First-principles data

Compound; Space group; Case; Theory; Remark; Result
Σ7 (111) twist grain boundary in diamond-cubic Si; -; -; r2SCAN; not checked against measurements; perfect-crystal cleavage energy for the planes of the boundary 3.11 J m⁻²
SeH + NCO dissociation channel of the isolated SeH(NCO) molecule; -; -; r2SCAN-D4//ωB97X-D3(BJ); not checked against measurements; ΔE_diss(0 K) 2.41 eV
adsorbate-free Ru(0001); -; "Ga atom (in CH3Ga; bonded to C, and to 3 Ru of the surface) of reacted GaMe3 (split into CH3Ga (on Ru) and 2 × CH3 (on Ru)), at a coverage of 0.99/nm²"; r2SCAN ΔSCF on r2SCAN+rVV10 geometries; "its lab check passed, but had no case like this; its calibration, in a metal, may not carry over; other products may be lower"; BE(Ga 2p3/2) relative to the Fermi edge with single-line experimental calibration 1116.04 eV
CH2N(CH2)CHC adsorbed on Ni-terminated δ-Ni2Si(100) (axes b < a < c); -; -; r2SCAN+rVV10//rev-vdW-DF2; the same calculation in rev-vdW-DF2 missed its lab check; ΔEf (vs. CH4(g), NH3(g), H2(g)) 6.08 eV
PtSiY; Pnma, #62; DFT-r2SCAN optimised structure, b0 < a0 < c0; r2SCAN with spin–orbit coupling + Boltzmann transport with a constant relaxation time; "the same calculation in r2SCAN missed its lab check on Hall coefficients for a constant mean free path; a component's sign depends on the scattering that is assumed; so anisotropic that a polycrystal's value can lie far from the mean"; "295 K ordinary Hall coeff. (low field, B along a, − for electrons, + for holes) 6.66 ×10⁻¹⁰ m³/C; 295 K ordinary Hall coeff. (low field, B along b, − for electrons, + for holes) -0.801 ×10⁻¹⁰ m³/C; initial slope dρ_H/dB of the ordinary Hall resistivity at 295 K for B ∥ c (negative if electron-like) 4.18 ×10⁻¹⁰ m³/C; ordinary Hall coefficient R0 in the weak-field limit at 295 K, averaged over directions (negative for electron-like carriers) 3.35 ×10⁻¹⁰ m³/C"
rhodium (Rh); Fm-3m, #225; P randomly substituted for Rh, defect-to-lattice-site ratio 2.9:100; PBEsol; -; "theoretical density 12.5 g/cm³; volumetric strain with respect to the ideal crystal with an equal number of sites (error bar of at least 0.5 percentage points) -0.3 %"
wurtzite AlN with Mg on 12.5% of the cation sites and Zr on 12.5% of the cation sites; -; stress-free, one quasi-random Al36Mg6Zr6N48 cell; r2SCAN; the same calculation in r2SCAN+rVV10 missed its lab check; thickness coupling coefficient kt² 16.6 %
InGaZnO4 in the amorphous phase; -; O atom (bonded to 1 Ga and 2 Zn at 1.81 to 1.93 Å), undefected host, quenched structure no. 1; HSE06 on r2SCAN geometries; "such values missed their lab check; a learned potential made the glass; the sign means little, as η is near 1"; C_Q(¹⁷O) 4.09 MHz
single gas-phase pair of neutral Mo and Pb atoms; -; lowest state found, referenced to the free atoms; scalar-relativistic MP2; not checked against measurements; "V(r = 0.5 Å) 3936.3 eV; V(r = 0.6 Å) 2177.4 eV; V(r = 0.7 Å) 1272.4 eV; V(r = 0.8 Å) 756.9 eV; V(r = 0.9 Å) 462.4 eV; V(r = 1 Å) 292.2 eV"
Al2O3 on Ga-terminated GaAs(001); -; "O atom (bonded to 1 Al at 1.74 Å and 2 Ga at 1.94 to 1.96 Å; at the interface) in a stack"; HSE06 ΔSCF; "atoms' shifts narrowly missed their lab check; one small model of the interface"; O 1s core-level shift with respect to the mean binding energy in the a-Al2O3 interior -0.55 eV
SiH3Cl adsorbate on a tetragonal MoSi2(112) slab with Si termination and a pre-existing F adlayer of 14.5 atoms nm⁻²; -; in-plane cell area 1.24 nm²; RPBE//rev-vdW-DF2; "the same calculation in rev-vdW-DF2 missed its lab check on clean surfaces; the surface itself rearranges; the layer has a lower arrangement that the search missed; may include a further rebuilding of the surface"; "adsorption energy ΔE_ads (exothermic negative) 0.32 eV; change in adsorption energy relative to the clean surface (positive = weaker binding) 0.18 eV"
reaction TiCl4(g) + 9/2 SiH3Cl(g) → TiSi(s) + 3/2 SiHCl3(g) + 2 SiCl2(g) + 6 H2(g); -; -; optB88-vdW//rev-vdW-DF2; this method missed its lab check, putting depositions too far uphill; "reaction energy without zero-point or thermal corrections 2.77 eV; ΔG_rxn (200 °C, each gas at 1 bar) 0.39 eV; ΔG_rxn (300 °C, each gas at 1 bar) -0.04 eV; ΔG_rxn (400 °C, each gas at 1 bar) -0.49 eV"